Within LAK on r2SCAN geometries, an H atom (neighbours Ga at 1.67 Å (which has 3 O), Zn at 1.73 Å (3 O); nearest O at 2.69 and 2.84 Å) at an O vacancy holding one H (charge -1; as H on metal; the missing O was bonded to 1 Ga and 3 Zn; nearest metals Ga at 1.8 Å, Zn at 1.9 Å, Zn at 2.5 Å, Zn at 2.9 Å and Zn at 3.3 Å) in In-Ga-Zn oxide (amorphous, 2:1:3 metal atomic ratio) (remark: such values missed their lab check, which had only other elements; a learned potential made the glass; it may ionize in a larger cell; metals trap two of the electrons, and in HSE06 such forms are almost never as stable as charge +1) is found to have an electric quadrupole coupling constant C_Q of the ²H nucleus of 0.062 MHz and an asymmetry parameter η of the electric field gradient tensor of 0.47.

The etch step (*Ge)(*Si)GeH2 + H(g) → (*Ge)GeH3 + *Si• (H• breaking the Ge-Si back bond, from the Ge side; once the site has reacted with 1 H2) on (2×1) Si0.5Ge0.5(100) with one hydrogen atom chemisorbed on each atom of the surface dimers (at a site with one Ge that starts bonded to H at 1.53, H at 1.54, Si at 2.39 and Ge at 2.43 Å, whose 2.39 Å bond breaks, 1.22 nm² cell) was studied in HSE06-D3(BJ)//r2SCAN+rVV10 (remark: its k-points omit Γ, so the gap may be too wide; one random arrangement of the alloy), where its computed E_gap (thin slab, incl. surface states, before reaction) equals 2.15 eV, its slab valence band maximum (VBM) including surface states, relative to vacuum, before reaction equals -5.28 eV, its slab LUMO energy vs. vacuum before the reaction step equals -3.13 eV and its computed HOMO–LUMO gap of the thin slab with the reaction products adsorbed, including surface states equals 1.13 eV.

Within HISS + one-dimensional multiphonon theory with HSE06 coupling, interstitial Ga in zinc-blende GaP in F-43m (net spin 0 μB at charge +3 and 1 μB at charge +2) (remark: other routes probably dominate; such values missed their lab check badly, and real capture can be far faster) is found to have a hole-capture cross section of the +2 charge state at 300 K, direct multiphonon process of 3.8e-23 cm².

the gas-phase dissociative electron attachment e⁻ + CoCp(NMe3) → Co(NMe3) + Cp⁻ was studied in ωB97M-V//ωB97X-D3(BJ) (remark: not checked against measurements), where its 0 K thermochemical threshold energy equals 1.70 eV.

Within DFT-HSE06, interstitial Ta in wurtzite GaN in P63mc (net spin 1 μB at charge +2 and 0 μB at charge +1, in a metastable form at charge +2) (remark: the same atoms are lower as another defect; such barriers missed their lab check, and real ones can be far lower) is found to have a classical activation energy for electron capture at charge +2, from the CC diagram of 0.14 eV and a Marcus barrier for electron capture in charge state +2 of 0.08 eV.

SiH3SiH2 on Co/Si-terminated CoSi(100) + 3.2 Me-amd/nm² precoverage (1.56 nm² cell, Me-amd: N,N'-dimethylacetamidinate) was studied in RPBE//rev-vdW-DF2 (remark: the same calculation in rev-vdW-DF2 missed its lab check on clean surfaces; the layer has a lower arrangement that the search missed; the clean surface's cell may differ in width), where its weakening of adsorption relative to the clean surface (positive if weaker) equals 2.31 eV.

Within HSE06 on r2SCAN geometries, an added Rh atom in a-ZrSiO4 (charge 0, mean over cells) (remark: not checked against measurements; a learned potential made the glass) is found to have a barrier to diffuse 10 Å from its lowest-energy site of 1.39 eV.

Within r2SCAN+rVV10, Hf/Ta(110), single adatom at a close-packed step (remark: this method missed its lab check on barriers; the slab's magnetism may be an artefact) is found to have a ΔEES for the hopping mechanism, ETS(descent) − ETS(terrace) of 1.327 eV and an excess energy of the exchange-descent transition state over the terrace-diffusion transition state of 0.180 eV.

Within DD-r2SCAN, B on C's site next to Mg on Si's site in 4H-SiC in P63mc (on the quasi-cubic site of C and the quasi-cubic site of Si, net spin 1 μB at charge -2 and 0 μB at charge -3) (remark: the pair isn't bound at some charges; such values missed their lab check) is found to have a spectral width of the emission at T = 0 K (h⁺ capture, initial q = -3) of 0.41 eV.

Within r2SCAN on HSE06 geometries, Y substituting for Hf (Y_Hf) in HfO2 in Pca2_1 (charge 0, spin 1/2, about C1 symmetry, nucleus: O with 3 Hf at 2.13 to 2.25 Å and 1 O at 2.34 Å, with the most spin) (remark: a lower, rearranged state exists; the defect's images may have set the spin's place; the electron may be partly the host's own; in a test radical the isotropic part was over 25% off the all-electron value) is found to have an isotropic hyperfine parameter a for ¹⁷O of -76.2 MHz and an anisotropic ¹⁷O hyperfine coupling constant b (A∥ = a + 2b) of -81.6 MHz.

Within RPBE, In at the Σ7 (321)[-111] symmetric tilt grain boundary in bcc Mo (one solute atom per 0.93 nm²) (remark: the same calculation in r2SCAN missed its lab check) is found to have a segregation energy at the most stable site, relative to a substitutional site in bulk Mo (negative = favorable segregation) of -0.94 eV.

Within LAK with a full core hole on r2SCAN geometries, an O atom (neighbours Ga at 1.86 Å (which has 4 O), Zn at 1.94 Å (4 O), In at 2.14 Å (5 O)) in In-Ga-Zn oxide (amorphous, 1:3:2 metal atomic ratio) (defect-free, quenched sample 5, 1 eV broadening, energy scale calibrated to ZnO's measured peak) (remark: not checked against measurements; a learned potential made the glass) is found to have a maximum cross-section σ_max of the 1st of 4 O K-edge absorption peaks of 0.95 Mb, an absolute height of the 2nd of 4 peaks in the oxygen K-edge absorption spectrum of 0.81 Mb, an O K-edge absorption cross section at the 3rd of 4 peaks of 0.39 Mb and an O K-edge NEXAFS peak height (absolute cross section, 4th of 4 peaks) of 0.37 Mb.

Within optB86b-vdW, a vertical stack of monolayer HfS2 (top) and polar monolayer CuBiP2S6 (bottom) (√3×√3 on 1×1 cells, rotated by 30°, the polar layer strained to fit, the polar layer's dipole away from HfS2, which lies on its side without the Cu) (remark: not checked against measurements) is found to have an E_VBM(HfS2) − E_VBM(polar layer) of -0.130 eV, an Ev of HfS2 (vacuum level below the polar layer set to zero) of -6.157 eV, an energy of the HfS2 conduction band minimum minus that of the polar layer of -1.015 eV and an energy of the HfS2 conduction band bottom minus the vacuum energy under the polar layer of -4.963 eV.

H substituting for O (H_O) in rutile SnO2 in P4_2/mnm (charge +1) was studied in r2SCAN + T-matrix (remark: not checked against measurements; the defect's scattering is probably a little low; a charged defect's resonance can depend on the cell's size; rough, as a distortion around the defect is nearly unstable), where its lowest resonance frequency in phonon scattering from the phase shifts, including broad resonances equals 2.1 THz.

Re substituting for Mg (Re_Mg) in rock-salt MgO (in its lowest form at each charge) was studied in DFT-HSE06 (remark: the supercell may bias an open shell's anisotropy; not checked against measurements), where its strain derivative of the defect formation energy, dE_f/dε, for biaxial tension in the (001) plane, q = +2, EF at the VBM equals -84 meV/% and its dE_f/dε (uniaxial stress ∥ [110], tensile ε > 0, q = +2, EF = E_VBM) equals -40 meV/%.

Within HSE06+D3(BJ), interstitially incorporated H close to where an amorphous Al2O3 film meets a single layer of MoS2 (0.4 Å into the monolayer MoS2 from interface 1, bonded to 1 O at charge +1, bonded to 1 S at charge -1) (remark: one site in one model; one charge is only metastable; includes a wider rearrangement of the stack; its depth differs with its charge; this method missed its lab check) is found to have a CTL (+1/0) referenced to the VBM of single-layer MoS2 of 3.94 eV, a (+1/0) thermodynamic charge transition level referenced to the conduction-band minimum of monolayer MoS2, positive downward of -1.82 eV, a +1/0 CTL referenced to the VBM of amorphous Al2O3 of 4.47 eV and an EC − Et (+1/0, a-Al2O3) of 0.96 eV.

Within DFT-r2SCAN, a Ga atom (bonded to 4 O; 2.61 Å from the defect) at interstitial H (charge -1; as a hydroxyl; nearest metals Ga at 2.3 Å, Zn at 2.4 Å, Ga at 2.6 Å, Ga at 2.7 Å and Zn at 2.8 Å) in amorphous Ga-Zn oxide (Ga:Zn = 1:2) (remark: not checked against measurements; a learned potential made the glass; it may ionize in a larger cell; metals trap two of the electrons, and in HSE06 such forms are almost never as stable as charge +1; without the cell's charged background, about 0.2 eV higher per unit of positive charge; with the core hole its sign may differ) is found to have a Ga 1s binding energy shift without final-state effects, relative to the Ga average in the defect-free film of 0.40 eV and a change in the atom's initial-state Ga 1s binding energy on introducing the defect of 0.10 eV.

Nb on W's site beside C on Se's site in free-standing monolayer 2H-WSe2 was studied in rev-vdW-DF2, where its thermodynamically stable charge state with the Fermi level at mid-gap equals -1 e.

Within r2SCAN+rVV10, the reaction O(g) → O(surface) on O-covered Nb(110) at a coverage of 13.0 O atoms/nm², starting from the clean surface (0.92 nm² cell) (remark: this method missed its lab check) is found to have a coverage-averaged reaction energy, 0 → this coverage of -7.66 eV.

Within DFT-r2SCAN, orthorhombic antipolar HfO2 (space group No. 61, Pbca) containing scandium on 6.25% and molybdenum on 3.12% of its cation sites (stress-free, one quasi-random Hf29Sc2MoO64 cell) (remark: not checked against measurements) is found to have a ΔE vs. Pca2_1 of -12.2 meV per formula unit.

Within HSE06 on r2SCAN geometries, a Zn atom (neighbours O at 1.99, 2.00 and 2.06 Å; H at 1.62 Å; nearest metal In at 3.13 Å; 1.62 Å from the defect) at an O vacancy holding one H (charge +1; as H on metal; the missing O was bonded to 2 In and 1 Zn; nearest metals Zn at 1.9 Å, In at 2.2 Å, In at 2.6 Å, Zn at 2.7 Å and In at 3.3 Å) in amorphous In-Zn-O with In:Zn = 5:1 (remark: such values missed their lab check; a learned potential made the glass; includes a lasting rearrangement of the glass) is found to have a ⁶⁷Zn C_Q of -13.4 MHz and an asymmetry parameter η of the electric field gradient tensor of 0.71.

Co(cyclo[C(CHCH3)CHCHCHCH]) adsorbed on Co/Si-terminated CoSi2(110) was studied in RPBE//rev-vdW-DF2 (remark: the same calculation in rev-vdW-DF2 missed its lab check; the surface itself rearranges), where its E_form (ref. Co(s), CH4(g), H2(g)) equals 7.66 eV.

A Zn atom (bonded to 4 O; 3.61 Å from the defect) at an O vacancy holding two H (charge +2; as one H on metal and a hydroxyl; the missing O was bonded to 2 In and 2 Zn; nearest metals Zn at 1.9 Å, Zn at 1.9 Å, In at 2.6 Å, In at 2.9 Å and Zn at 3.3 Å) in amorphous In-Zn oxide (In:Zn = 1:5) was studied in LAK on r2SCAN geometries (remark: such values missed their lab check; a learned potential made the glass), where its ⁶⁷Zn C_Q equals -10.6 MHz.

The reaction H2Se(g) → SeH* + H* (dissociative adsorption; SeH goes to the Al atom and H to the As atom) at two bonded surface atoms (bare Al and bare As) on clean AlAs(110) (1.36 nm² cell) was studied in r2SCAN+rVV10, where its zero-point vibrational energy (ZPVE) correction to the barrier from the adsorbed state equals -0.07 eV, its zero-point energy correction to the transition-state energy relative to the separated reactants equals -0.03 eV, its ZPE correction to the pre-reaction adsorption energy equals 0.05 eV and its ZPVE correction to the reaction energy from separated reactants to the product equals 0.05 eV.